ordered HfSn₀.₂₅Ge₀.₂₅Si₀.₅O₄ in P4̄m2
functional: PBE0@PBE
computed widest gap near the Fermi level: 6.359 eV
computed gap between filled and empty levels: 6.359 eV